DFT results

[r²SCAN+rVV10] α-Na₃SbS₄: energy of formation = -0.9 eV/atom
[r²SCAN] Lu₁₂RuTa₃O₂₈ (C2): energy of formation = -3.5 eV/atom
[HSEsol] ilmenite-type ZnTiO₃: energy of formation = -2.6 eV/atom; vs experiment: formation enthalpy = -309.1 kcal/mol (298 K)
[r²SCAN+rVV10] In₂AlP₃ (Imm2): energy of formation = -0.5 eV/atom
[r²SCAN] Ti₃Al₅ (P4/mmm), spin-restricted: energy of formation = -0.3 eV/atom
[HSE06] beta-Zn₂P₂O₇: energy of formation = -2.1 eV/atom; vs experiment: Zn2P2O7 (C2/c): formation enthalpy = -600 kcal/mol (single crystal, 298.15 K)
[r²SCANh] FeCo2Sn4 (C2/m): energy of formation = 0.1 eV/atom
[r²SCAN] Cd₂Ru₃O₈ (C2/m): energy of formation = -1.1 eV/atom
[r²SCAN] IrBe₄Cd₃Sn₈P₁₆ (I-4): energy of formation = -0.2 eV/atom
[r²SCAN+rVV10] Na₄Sn₃S₈ (C2/c): energy of formation = -0.9 eV/atom
[r²SCAN] UFe₂Si₂ (I4/mmm): energy of formation = -0.4 eV/atom
[r²SCAN] La₃Pd₄Sb₄ (Immm): energy of formation = -1.1 eV/atom
[r²SCAN] DyAg₄Cd (F-43m): energy of formation = -0.2 eV/atom
[r²SCAN+rVV10] GeSeS (P2₁/c): energy of formation = -0.3 eV/atom
[r²SCAN] GdTh₅ (Cmmm): energy of formation = 0.0 eV/atom
[r²SCAN+rVV10] NiPt2Te2 (Ibam): energy of formation = -0.1 eV/atom